First-principles data

r2SCAN meta-GGA gives Co10 Mo2 Y1 (space group Immm, no. 71) a K0 of 178 GPa.
r2SCAN meta-GGA gives CsCl-type TaW a K0 of 257 GPa.
r2SCAN meta-GGA gives perovskite Sc₃AlN a K0 of 116 GPa.
r2SCAN+rVV10 predicts that O5 Y2 Zr1 (space group C2/c, no. 15) has a K0 of 156 GPa.
r2SCAN meta-GGA gives Ba1 Sb8 (space group P1̄, no. 2) a K0 of 19 GPa.
r2SCAN meta-GGA gives ZrCo3Si2 (space group C2/m) a K0 of 180 GPa.
r2SCAN+rVV10 predicts that Mg2 Te3 Zn1 (space group Imm2, no. 44) has a K0 of 42 GPa.
r2SCAN+rVV10 predicts that Cu1 Pb1 S3 Y1 (space group Pnma, no. 62) has a K0 of 64 GPa.
r2SCAN+rVV10 gives CsSm2CuS4 (space group Cmcm) a K0 of 59 GPa.
r2SCAN+rVV10 gives ordered Ag₂Te₀.₅Se₂.₅ (space group Pm, no. 6) a K0 of 58 GPa.
r2SCAN+rVV10 gives β-Zn₃(PO₄)₂ (space group P2₁/c, no. 14) a K0 of 114 GPa.
r2SCAN+rVV10 gives CaLa2Se4 (space group Fd-3m) a K0 of 47 GPa.